Relaxed structures from a DFT study of these cases:
- a C vacancy with added 3 H near the interface of nitrided SiO2 on the polar faces of 4H-SiC
- a C vacancy near the interface of nitrided SiO2 on the polar faces of 4H-SiC

They can include metastable forms and reference structures, such as a clean host or a free molecule. Learned potentials proposed many of the starting structures, and made any amorphous part.

A periodic cell (C82H6N13O62Si122, charge +1), relaxed in r2SCAN:
285
Lattice="11.0972 0 0 -0.4268 11.089 0 -0.4669 -0.38 26.8402" pbc="T T T"
C 7.986 0.705 0.536
C 2.026 2.062 0.708
C 6.345 6.517 0.748
C 3.288 7.289 0.686
C 0.211 7.951 0.678
C 10.13 2.943 0.789
N 5.007 1.381 0.914
C 1.218 5.062 0.856
N 8.378 8.787 0.877
N 5.409 9.568 0.856
N 2.452 10.253 0.933
N 10.543 10.973 0.889
N 7.098 3.613 0.965
N 4.196 4.288 0.967
N 9.254 5.827 1.002
Si 7.107 10.009 1.237
Si 1.577 0.327 1.345
Si 9.728 1.138 1.293
Si 6.683 1.907 1.337
Si 3.758 2.592 1.347
Si 5.032 7.854 1.264
Si 1.996 8.553 1.317
Si 10.048 9.291 1.281
Si 4.142 10.761 1.343
Si 0.765 3.337 1.413
Si 8.78 4.139 1.421
Si 5.845 4.78 1.427
Si 2.947 5.517 1.417
Si 8.053 7.078 1.394
Si -0.155 6.253 1.457
C 1.578 0.381 3.239
C 9.682 1.137 3.201
C 6.712 1.862 3.231
C 3.715 2.595 3.249
C 4.999 7.772 3.186
C 1.996 8.498 3.218
C 10.128 9.24 3.2
C 7.135 10.028 3.171
C 4.148 10.735 3.235
C 0.748 3.341 3.283
C 8.834 4.092 3.294
C 5.859 4.829 3.298
C 2.886 5.564 3.289
C -0.117 6.29 3.312
C 7.984 7.059 3.274
Si 6.703 8.299 3.845
Si 3.716 9.005 3.839
Si 8.842 10.489 3.829
Si 6.288 0.144 3.851
Si 3.291 0.873 3.867
Si 0.296 1.613 3.86
Si 8.408 2.357 3.876
Si 5.427 3.09 3.888
Si 2.455 3.83 3.902
Si 10.55 4.565 3.914
Si 7.559 5.33 3.913
Si 4.587 6.064 3.894
Si 1.595 6.786 3.893
Si 9.694 7.541 3.896
Si 0.724 9.739 3.851
C 6.299 0.143 5.75
C 0.29 1.622 5.75
C 8.845 10.482 5.745
C 3.294 0.874 5.765
C 8.412 2.357 5.777
C 5.431 3.092 5.786
C 2.449 3.833 5.796
C 10.551 4.574 5.803
C 7.559 5.326 5.8
C 4.583 6.062 5.789
C 1.592 6.788 5.79
C 9.693 7.54 5.791
C 6.7 8.283 5.763
C 3.721 9.002 5.751
C 0.731 9.737 5.754
Si 1.566 0.388 6.337
Si 4.171 10.733 6.347
Si 9.689 1.116 6.377
Si 6.71 1.861 6.4
Si 3.727 2.596 6.401
Si 0.736 3.338 6.399
Si 8.835 4.088 6.399
Si 5.854 4.822 6.412
Si 2.88 5.562 6.407
Si -0.123 6.308 6.405
Si 7.983 7.051 6.409
Si 5.001 7.782 6.402
Si 2.015 8.51 6.382
Si 10.124 9.261 6.397
Si 7.14 10 6.386
C 1.555 0.39 8.206
C 4.188 10.729 8.231
C 9.687 1.111 8.266
C 6.705 1.861 8.304
C 3.727 2.591 8.298
C 0.736 3.337 8.296
C 8.828 4.093 8.281
C 5.847 4.816 8.31
C 2.881 5.562 8.298
C -0.121 6.319 8.295
C 7.986 7.045 8.312
C 5 7.774 8.309
C 2.021 8.516 8.301
C 10.13 9.265 8.307
C 7.142 9.994 8.291
Si 2.452 10.287 8.718
Si -0.121 -0.095 8.92
Si 7.986 0.629 8.924
Si 4.998 1.349 8.919
Si 2.023 2.066 8.883
Si 10.09 2.842 8.864
Si 7.131 3.589 8.931
Si 4.144 4.317 8.947
Si 1.167 5.093 8.891
Si 9.275 5.809 8.93
Si 6.279 6.538 8.941
Si 3.297 7.281 8.949
Si 0.313 8.037 8.944
Si 8.425 8.77 8.935
Si 5.441 9.49 8.919
H 2.488 10.568 10.148
C 10.074 2.839 10.721
C -0.183 -0.076 10.842
C 7.965 0.629 10.832
C 4.955 1.297 10.839
C 2.026 2.011 10.771
C 7.128 3.579 10.834
C 1.169 5.092 10.762
C 9.283 5.805 10.84
C 6.285 6.521 10.844
C 8.443 8.764 10.839
C 5.487 9.445 10.836
C 4.143 4.29 10.866
C 3.295 7.247 10.871
C 0.328 8.049 10.869
Si 0.715 3.323 11.172
Si 9.659 1.163 11.445
Si 8.858 4.065 11.446
Si 7.998 7.04 11.448
H 3.141 9.625 11.402
Si 6.687 1.856 11.454
Si 3.686 2.558 11.485
Si 5.862 4.801 11.489
Si 2.848 5.504 11.507
Si -0.11 6.27 11.504
Si 5.014 7.723 11.506
Si 10.125 9.287 11.494
Si 7.168 9.986 11.465
Si 2.004 8.37 11.621
H 1.613 10.213 11.552
Si 4.322 10.662 11.56
Si 1.387 0.469 11.665
C 0.723 3.32 12.901
C 6.672 1.88 13.324
C 8 7.057 13.314
C 9.708 1.18 13.35
C 3.678 2.601 13.394
C 8.893 4.055 13.367
C 5.9 4.824 13.403
C 2.823 5.496 13.447
C 4.974 7.717 13.43
C 10.119 9.317 13.408
C 7.116 10.008 13.358
C 4.145 10.705 13.415
C -0.126 6.259 13.457
C 1.972 8.47 13.455
C 1.544 0.45 13.615
Si 8.393 2.366 13.946
Si 2.202 3.734 13.915
Si -0.387 4.396 13.917
Si 7.656 5.332 13.942
Si 6.274 0.165 13.996
Si 0.32 1.87 13.98
Si 5.416 3.126 14.013
Si 9.675 7.585 13.982
Si 6.707 8.26 13.992
Si 3.7 8.965 13.991
Si 8.806 10.561 13.971
Si 3.323 0.896 14.057
Si 4.554 5.953 14.075
Si 1.563 6.705 14.142
Si 0.706 9.743 14.141
C 0.71 3.343 15.229
H 6.712 8.257 15.472
O 8.387 2.203 15.584
O 7.943 5.456 15.555
O 3.498 8.92 15.608
O 8.566 10.752 15.604
N 6.317 0.415 15.728
O 3.65 0.964 15.672
O 4.551 5.68 15.711
N 9.504 7.776 15.691
N 5.376 3.106 15.769
N 1.628 6.771 15.905
N 0.742 9.411 15.872
Si 7.94 0.766 16.232
Si 5.07 1.471 16.332
H 0.692 3.336 16.318
Si 2.139 8.412 16.348
Si 8.974 6.322 16.459
O 10.341 5.441 16.728
Si -0.629 8.767 16.743
Si 5.009 4.499 16.758
Si 0.597 6.239 17.223
O 6.122 5.174 17.731
O 7.935 0.881 17.806
O 3.905 3.931 17.84
O 8.206 6.788 17.768
O 0.022 7.672 17.759
O 4.925 1.531 17.943
O 2.602 8.375 17.868
O 9.744 9.686 17.854
Si 6.863 6.356 18.55
O 1.155 5.638 18.637
O 5.936 7.676 18.705
O 0.277 0.646 18.837
Si 3.993 2.597 18.777
O 2.518 1.976 18.968
Si 10.005 10.471 19.244
Si 7.62 0.389 19.309
O 6.026 10.343 19.332
Si 2.469 8.841 19.398
O 2.065 10.406 19.363
Si 1.722 0.729 19.576
O 9 -0.241 19.82
Si 5.534 8.841 19.763
O 7.432 5.813 19.951
O 3.946 8.787 20.036
O 10.139 6.214 20.13
Si 0.68 6.363 20.057
O 1.43 7.823 20.127
O 7.402 1.739 20.161
O 4.618 2.833 20.235
O -0.376 9.8 20.572
Si 8.801 5.523 20.77
O 8.921 3.896 20.881
O 1.427 0.851 21.177
O 6.246 8.447 21.15
Si 7.914 2.714 21.364
O 1.192 5.625 21.407
Si 5.121 2.625 21.756
Si 0.212 10.666 21.84
O 6.542 3.388 21.927
O 5.421 1.077 22.151
O 8.572 6.153 22.229
O 7.588 10.433 22.172
O 8.653 1.84 22.513
Si 6.604 9.208 22.515
O 10.527 0.046 22.777
O 3.972 3.128 22.759
O 1.262 9.893 22.803
Si 8.973 0.329 23.009
Si 1.293 5.777 23.009
O 5.296 9.807 23.243
O 2.352 6.918 23.438
Si 5.271 0.237 23.528
Si 7.724 6.617 23.501
O 7.331 8.171 23.473
O 1.822 4.374 23.582
O 6.393 5.708 23.661
O -0.103 6.138 23.729
O 3.712 0.225 23.875
Si 3.182 3.663 24.051
Si 2.033 10.352 24.161
O 8.63 0.011 24.578
O 4.591 7.318 24.704
O 6.139 0.866 24.767
O 4.202 4.678 24.791
Si 5.298 5.86 24.828
O 8.63 6.534 24.818
Si 2.993 7.521 24.786
O 2.571 9.054 24.937
O 1.498 0.125 25.126
O 2.654 2.526 25.075
Si 10.123 6.054 25.089
O -0.056 2.158 25.199
O 8.265 2.372 25.343
Si 7.598 0.869 25.502
O 9.985 4.471 25.455
Si 1.42 1.65 25.671
Si 9.733 2.913 25.807
O 2.523 6.695 26.113
O -0.285 7.146 26.113
O 6.141 5.859 26.203
H 0.796 4.692 26.606

A periodic cell (C82H6N13O62Si122, charge +3), relaxed in r2SCAN:
285
Lattice="11.0972 0 0 -0.4268 11.089 0 -0.4669 -0.38 26.8402" pbc="T T T"
C 8.002 0.711 0.54
C 2.041 2.066 0.712
C 6.361 6.521 0.744
C 3.301 7.294 0.684
C 0.224 7.956 0.678
C 10.146 2.947 0.792
N 5.022 1.388 0.922
C 1.233 5.065 0.865
N 8.394 8.795 0.88
N 5.423 9.576 0.86
N 2.467 10.259 0.942
N 10.56 10.979 0.897
N 7.114 3.618 0.971
N 4.21 4.294 0.974
N 9.27 5.832 1.009
Si 5.046 7.859 1.25
Si 7.123 10.018 1.227
Si 1.593 0.334 1.341
Si 9.745 1.145 1.288
Si 6.7 1.913 1.33
Si 3.772 2.598 1.341
Si 2.01 8.559 1.311
Si 10.065 9.297 1.274
Si 4.157 10.768 1.337
Si 0.78 3.337 1.411
Si 8.797 4.144 1.413
Si 5.86 4.786 1.42
Si 2.962 5.523 1.413
Si 8.068 7.085 1.383
Si -0.139 6.257 1.453
C 1.596 0.386 3.248
C 9.705 1.142 3.21
C 6.73 1.87 3.234
C 5.013 7.779 3.184
C 2.01 8.507 3.225
C 10.146 9.247 3.206
C 7.152 10.034 3.172
C 4.163 10.743 3.241
C 3.73 2.602 3.256
C 0.764 3.342 3.295
C 8.852 4.098 3.296
C 5.873 4.835 3.299
C 2.899 5.572 3.296
C -0.1 6.296 3.319
C 7.999 7.066 3.272
Si 6.306 0.151 3.839
Si 6.718 8.306 3.832
Si 3.732 9.012 3.829
Si 0.74 9.748 3.85
Si 8.859 10.494 3.821
Si 3.306 0.881 3.862
Si 0.319 1.613 3.865
Si 8.429 2.363 3.866
Si 5.444 3.098 3.879
Si 2.471 3.838 3.898
Si 10.567 4.569 3.908
Si 7.575 5.337 3.901
Si 4.602 6.071 3.883
Si 1.61 6.797 3.888
Si 9.707 7.547 3.886
C 6.32 0.152 5.748
C 8.863 10.487 5.745
C 3.314 0.884 5.779
C 0.324 1.617 5.786
C 8.44 2.362 5.775
C 5.448 3.1 5.789
C 2.465 3.845 5.805
C 10.571 4.578 5.809
C 7.574 5.333 5.796
C 4.596 6.071 5.788
C 1.606 6.804 5.804
C 9.705 7.546 5.79
C 6.713 8.29 5.761
C 3.736 9.014 5.757
C 0.747 9.749 5.776
Si 4.194 10.746 6.324
Si 1.607 0.384 6.361
Si 9.709 1.115 6.37
Si 6.737 1.872 6.378
Si 3.743 2.611 6.393
Si 0.756 3.345 6.396
Si 8.85 4.096 6.381
Si 5.869 4.832 6.398
Si 2.897 5.576 6.398
Si -0.114 6.317 6.39
Si 7.993 7.057 6.394
Si 5.015 7.789 6.388
Si 2.032 8.528 6.375
Si 10.134 9.265 6.389
Si 7.157 10.005 6.369
C 4.226 10.754 8.228
C 1.618 0.38 8.319
C 9.718 1.105 8.271
C 6.744 1.877 8.285
C 3.739 2.611 8.31
C 0.748 3.345 8.325
C 8.84 4.102 8.27
C 5.856 4.829 8.305
C 2.889 5.581 8.304
C -0.119 6.327 8.287
C 7.99 7.05 8.308
C 5.005 7.783 8.304
C 2.031 8.539 8.346
C 10.137 9.267 8.309
C 7.16 10.001 8.283
Si 2.541 10.272 8.724
Si 10.084 2.843 8.836
Si -0.105 -0.111 8.93
Si 8.009 0.631 8.91
Si 5.048 1.391 8.883
Si 2.045 2.101 8.901
Si 7.144 3.607 8.913
Si 4.157 4.342 8.935
Si 1.172 5.12 8.867
Si 9.273 5.815 8.917
Si 6.281 6.549 8.932
Si 3.307 7.295 8.947
Si 0.298 8.036 8.939
Si 8.425 8.771 8.924
Si 5.468 9.492 8.894
H 3.064 10.427 10.351
C 10.024 2.826 10.701
C 1.152 5.137 10.747
C 7.998 0.625 10.822
C 5.067 1.375 10.794
C 2.154 1.871 10.822
C 7.124 3.606 10.821
C 9.25 5.798 10.838
C 6.252 6.543 10.841
C 8.403 8.763 10.832
C 5.444 9.466 10.813
C -0.144 -0.119 10.852
C 4.129 4.321 10.858
C 3.254 7.316 10.877
C 0.237 8.008 10.865
Si 0.524 3.492 11.152
Si 6.75 1.886 11.44
Si 4.33 10.771 11.427
Si 9.679 1.136 11.458
Si 3.817 2.571 11.48
Si 8.815 4.079 11.453
Si 5.856 4.825 11.491
Si 2.835 5.526 11.523
Si -0.175 6.274 11.519
Si 7.964 7.042 11.451
Si 4.986 7.753 11.513
Si 10.069 9.259 11.509
H 1.761 10.013 11.493
Si 7.142 9.993 11.457
Si 1.86 8.292 11.635
Si 1.429 0.323 11.674
H 1.778 2.432 11.719
C 0.727 3.301 12.86
C 9.703 1.161 13.349
C 6.671 1.877 13.302
C 7.977 7.048 13.314
C 7.089 9.999 13.338
C 4.077 10.689 13.278
C 3.687 2.593 13.368
C 8.884 4.036 13.366
C 5.891 4.821 13.4
C 2.809 5.49 13.445
C 4.951 7.715 13.426
C 1.927 8.442 13.442
C 10.087 9.296 13.411
C -0.146 6.237 13.463
C 1.547 0.396 13.568
Si 6.244 0.157 13.943
Si 0.31 1.832 13.939
Si 2.212 3.727 13.896
Si -0.402 4.381 13.923
Si 3.661 8.955 13.946
Si 3.317 0.879 14.012
Si 8.381 2.347 13.954
Si 5.421 3.122 14.021
Si 7.645 5.324 13.953
Si 9.644 7.568 14.003
Si 6.683 8.256 13.996
Si 8.775 10.539 13.975
Si 4.546 5.948 14.086
Si 1.543 6.686 14.163
Si 0.671 9.707 14.158
C 0.726 3.296 15.183
H 6.691 8.264 15.474
O 3.629 0.942 15.616
O 8.362 2.168 15.581
O 7.948 5.432 15.554
O 3.451 8.966 15.558
O 8.524 10.723 15.595
N 6.266 0.391 15.671
O 4.537 5.662 15.709
N 9.481 7.759 15.698
N 5.362 3.091 15.762
N 1.631 6.771 15.905
N 0.712 9.399 15.87
Si 7.888 0.731 16.225
Si 5.036 1.452 16.315
H 0.712 3.27 16.271
Si 2.127 8.422 16.351
Si 8.976 6.295 16.473
O 10.361 5.422 16.687
Si 5.005 4.487 16.773
Si 10.442 8.752 16.759
Si 0.601 6.225 17.233
O 6.122 5.17 17.722
O 7.847 0.844 17.789
O 3.899 3.909 17.835
O 8.216 6.751 17.781
O 0.013 7.655 17.75
O 4.882 1.499 17.915
O 2.605 8.392 17.856
O 9.72 9.671 17.858
O 1.157 5.623 18.635
Si 6.864 6.34 18.571
O 5.948 7.666 18.712
O 0.278 0.62 18.816
Si 3.975 2.573 18.78
O 2.496 1.967 18.953
Si 7.59 0.377 19.321
Si 9.995 10.464 19.25
Si 2.466 8.834 19.405
O 6.006 10.326 19.357
O 2.07 10.399 19.369
Si 1.712 0.717 19.577
O 8.989 -0.228 19.799
Si 5.529 8.819 19.785
O 7.431 5.791 19.963
O 3.939 8.749 20.035
O 7.388 1.741 20.148
O 10.14 6.191 20.123
Si 0.679 6.346 20.067
O 1.416 7.813 20.104
O 4.616 2.796 20.226
O -0.389 9.797 20.575
Si 8.806 5.505 20.781
O 8.924 3.88 20.883
O 1.413 0.847 21.171
O 6.233 8.423 21.172
Si 7.904 2.707 21.362
O 1.202 5.62 21.412
Si 5.118 2.616 21.757
Si 0.206 10.663 21.846
O 6.534 3.39 21.913
O 5.43 1.073 22.162
O 8.586 6.143 22.236
O 7.598 10.413 22.158
O 8.633 1.826 22.51
Si 6.61 9.197 22.527
O 3.966 3.127 22.749
O 10.525 0.047 22.783
O 1.262 9.893 22.805
Si 8.967 0.318 23.002
Si 1.305 5.773 23.016
O 5.314 9.808 23.265
O 2.374 6.909 23.44
Si 5.276 0.236 23.539
Si 7.736 6.612 23.507
O 7.346 8.166 23.483
O 1.822 4.37 23.598
O 6.403 5.705 23.663
O -0.089 6.148 23.732
O 3.716 0.218 23.879
Si 3.189 3.66 24.05
Si 2.037 10.345 24.163
O 8.621 0.005 24.572
O 4.603 7.315 24.733
O 6.135 0.876 24.783
O 4.211 4.673 24.793
Si 5.308 5.854 24.828
O 8.638 6.525 24.828
Si 3.004 7.517 24.788
O 2.572 9.047 24.943
O 1.509 0.117 25.14
O 2.672 2.522 25.083
Si 10.135 6.056 25.087
O -0.042 2.155 25.204
O 8.279 2.374 25.348
Si 7.604 0.874 25.494
O 10.008 4.474 25.467
Si 1.435 1.647 25.666
Si 9.748 2.915 25.802
O 2.523 6.693 26.119
O -0.275 7.147 26.12
O 6.156 5.842 26.206
H 0.809 4.69 26.614

A periodic cell (C82H6N13O62Si122, charge +3), relaxed in r2SCAN:
285
Lattice="11.0972 0 0 -0.4268 11.089 0 -0.4669 -0.38 26.8402" pbc="T T T"
C 8.002 0.707 0.536
C 2.041 2.062 0.708
C 6.361 6.517 0.741
C 3.301 7.291 0.68
C 0.225 7.952 0.675
C 10.146 2.943 0.788
N 5.023 1.384 0.917
C 1.233 5.061 0.86
N 8.394 8.79 0.877
N 5.424 9.572 0.856
N 2.468 10.255 0.937
N 10.56 10.975 0.893
N 7.114 3.614 0.967
N 4.211 4.29 0.969
N 9.27 5.828 1.006
Si 5.047 7.856 1.245
Si 7.124 10.014 1.223
Si 1.593 0.33 1.335
Si 9.745 1.141 1.284
Si 6.701 1.909 1.327
Si 3.772 2.594 1.335
Si 2.011 8.555 1.306
Si 10.064 9.293 1.27
Si 4.158 10.764 1.332
Si 0.78 3.334 1.406
Si 8.797 4.139 1.411
Si 5.861 4.783 1.416
Si 2.963 5.519 1.407
Si -0.139 6.253 1.448
Si 8.069 7.08 1.381
C 1.596 0.382 3.242
C 9.704 1.138 3.206
C 6.731 1.866 3.23
C 3.732 2.598 3.249
C 5.015 7.776 3.181
C 2.011 8.502 3.22
C 10.145 9.242 3.201
C 7.153 10.031 3.169
C 4.165 10.739 3.236
C 0.764 3.338 3.288
C 8.852 4.093 3.293
C 5.875 4.832 3.295
C 2.9 5.568 3.29
C -0.1 6.291 3.314
C 8 7.061 3.27
Si 6.307 0.147 3.836
Si 6.72 8.302 3.828
Si 3.733 9.008 3.822
Si 0.739 9.743 3.841
Si 8.86 10.491 3.819
Si 3.307 0.877 3.856
Si 0.319 1.609 3.86
Si 8.43 2.359 3.865
Si 5.446 3.094 3.874
Si 2.471 3.832 3.889
Si 10.567 4.564 3.905
Si 7.577 5.333 3.9
Si 4.604 6.066 3.877
Si 1.609 6.791 3.881
Si 9.709 7.542 3.884
C 6.321 0.149 5.746
C 8.864 10.483 5.745
C 3.315 0.88 5.771
C 0.322 1.613 5.777
C 8.441 2.357 5.775
C 5.452 3.097 5.782
C 2.465 3.838 5.793
C 10.571 4.573 5.803
C 7.577 5.328 5.797
C 4.598 6.066 5.784
C 1.606 6.797 5.797
C 9.708 7.541 5.79
C 6.718 8.287 5.758
C 3.737 9.01 5.752
C 0.745 9.743 5.763
Si 1.604 0.378 6.346
Si 4.195 10.744 6.319
Si 9.711 1.112 6.371
Si 6.738 1.869 6.38
Si 3.747 2.608 6.383
Si 0.756 3.339 6.392
Si 8.854 4.089 6.386
Si 5.872 4.827 6.396
Si 2.895 5.564 6.38
Si -0.113 6.308 6.392
Si 7.997 7.052 6.395
Si 5.021 7.786 6.373
Si 2.028 8.524 6.358
Si 10.135 9.26 6.387
Si 7.159 10.003 6.367
C 4.224 10.753 8.227
C 1.613 0.366 8.286
C 9.719 1.104 8.272
C 6.741 1.874 8.288
C 3.745 2.61 8.292
C 0.756 3.332 8.304
C 8.847 4.093 8.276
C 5.86 4.826 8.307
C 2.884 5.559 8.29
C -0.115 6.315 8.292
C 7.995 7.047 8.31
C 5.011 7.78 8.296
C 2.03 8.528 8.335
C 10.14 9.262 8.311
C 7.161 9.999 8.284
Si 2.532 10.274 8.705
Si -0.102 -0.11 8.925
Si 8.01 0.634 8.912
Si 5.039 1.397 8.886
Si 2.054 2.078 8.886
Si 10.103 2.839 8.858
Si 7.15 3.603 8.919
Si 4.16 4.335 8.93
Si 1.168 5.092 8.879
Si 9.276 5.806 8.924
Si 6.289 6.546 8.93
Si 3.309 7.264 8.856
Si 0.295 8.024 8.941
Si 8.428 8.77 8.926
Si 5.469 9.497 8.89
H 3.032 10.451 10.343
H 3.282 8.502 10.53
C 10.081 2.833 10.72
C 7.986 0.639 10.825
C 5.013 1.411 10.803
C 2.058 1.997 10.776
C 7.133 3.61 10.825
C 1.16 5.103 10.761
C 9.251 5.789 10.841
C 6.265 6.547 10.843
C 8.4 8.773 10.835
C 5.438 9.485 10.821
C -0.134 -0.113 10.853
C 4.128 4.365 10.859
C 3.271 7.43 10.852
C 0.206 7.981 10.871
Si 0.714 3.317 11.17
Si 6.723 1.901 11.443
Si 4.322 10.805 11.442
Si 9.677 1.159 11.456
Si 3.702 2.607 11.484
Si 8.852 4.061 11.452
Si 5.865 4.827 11.496
Si 2.795 5.484 11.54
Si -0.171 6.23 11.523
Si 7.983 7.042 11.455
Si 5.052 7.764 11.549
Si 10.065 9.271 11.513
H 1.751 9.976 11.505
Si 7.144 10.011 11.461
Si 1.393 0.487 11.672
Si 1.748 8.366 11.709
C 0.718 3.315 12.897
C 6.662 1.884 13.305
C 7.981 7.056 13.318
C 7.088 10.008 13.342
C 4.071 10.699 13.289
C 9.702 1.169 13.355
C 3.674 2.612 13.378
C 8.882 4.041 13.372
C 5.891 4.829 13.403
C 2.809 5.515 13.442
C 4.957 7.725 13.441
C 10.088 9.306 13.416
C -0.149 6.237 13.472
C 1.919 8.44 13.489
C 1.548 0.412 13.568
Si 6.242 0.167 13.949
Si 2.196 3.725 13.915
Si -0.404 4.378 13.932
Si 3.311 0.899 14.019
Si 0.309 1.855 13.965
Si 8.378 2.354 13.956
Si 5.413 3.129 14.02
Si 7.649 5.327 13.954
Si 9.649 7.573 14.006
Si 6.697 8.267 14.009
Si 3.66 8.968 13.961
Si 8.776 10.552 13.979
Si 4.55 5.953 14.088
Si 1.53 6.688 14.183
Si 0.664 9.73 14.172
C 0.718 3.315 15.227
H 6.7 8.275 15.485
O 3.626 0.95 15.622
O 8.355 2.173 15.584
O 7.945 5.443 15.556
O 3.454 8.968 15.572
O 8.521 10.728 15.6
N 6.263 0.396 15.677
O 4.527 5.665 15.708
N 9.484 7.767 15.703
N 5.359 3.098 15.763
N 1.626 6.776 15.92
N 0.709 9.416 15.883
Si 7.886 0.737 16.23
Si 5.034 1.46 16.319
H 0.709 3.29 16.315
Si 2.122 8.43 16.363
Si 8.971 6.305 16.478
O 10.351 5.433 16.71
Si 5 4.491 16.774
Si 10.437 8.762 16.768
Si 0.594 6.233 17.247
O 6.118 5.178 17.719
O 7.845 0.848 17.794
O 3.896 3.915 17.838
O 8.204 6.77 17.78
O 0.013 7.668 17.76
O 4.882 1.506 17.92
O 2.604 8.4 17.866
O 9.709 9.678 17.863
O 1.156 5.63 18.644
Si 6.858 6.347 18.572
O 5.937 7.669 18.718
O 0.281 0.624 18.816
Si 3.975 2.58 18.785
O 2.497 1.973 18.963
Si 7.589 0.384 19.326
Si 9.993 10.472 19.254
Si 2.464 8.841 19.416
O 6.01 10.328 19.366
O 2.07 10.405 19.38
Si 1.711 0.723 19.583
O 8.992 -0.209 19.808
Si 5.527 8.822 19.792
O 7.43 5.792 19.959
O 3.938 8.757 20.047
O 10.139 6.199 20.127
Si 0.677 6.352 20.075
O 1.416 7.818 20.116
O 7.383 1.749 20.151
O 4.62 2.806 20.229
O -0.392 9.799 20.575
Si 8.803 5.51 20.782
O 8.923 3.886 20.889
O 1.406 0.852 21.176
O 6.234 8.42 21.176
Si 7.905 2.711 21.365
O 1.201 5.617 21.414
Si 5.119 2.62 21.759
Si 0.203 10.662 21.847
O 6.536 3.392 21.923
O 5.429 1.075 22.16
O 8.581 6.154 22.234
O 7.594 10.414 22.158
O 8.636 1.825 22.509
Si 6.608 9.198 22.53
O 10.523 0.041 22.788
O 3.965 3.128 22.75
O 1.262 9.891 22.801
Si 8.966 0.317 23.002
Si 1.304 5.772 23.017
O 5.309 9.809 23.264
O 2.374 6.908 23.438
Si 5.273 0.237 23.538
Si 7.733 6.616 23.508
O 7.343 8.169 23.492
O 1.821 4.369 23.601
O 6.4 5.707 23.66
O -0.091 6.147 23.73
O 3.713 0.22 23.875
Si 3.189 3.66 24.051
Si 2.037 10.344 24.159
O 8.617 0.003 24.571
O 4.603 7.314 24.732
O 6.132 0.876 24.782
O 4.211 4.672 24.794
Si 5.307 5.853 24.826
O 8.636 6.523 24.828
Si 3.004 7.518 24.785
O 2.574 9.048 24.94
O 1.507 0.115 25.136
O 2.671 2.521 25.082
Si 10.133 6.054 25.085
O -0.043 2.153 25.2
O 8.277 2.373 25.345
Si 7.601 0.873 25.492
O 10.007 4.471 25.464
Si 1.434 1.644 25.662
Si 9.747 2.913 25.798
O 2.522 6.692 26.115
O -0.275 7.145 26.117
O 6.158 5.84 26.203
H 0.808 4.687 26.609
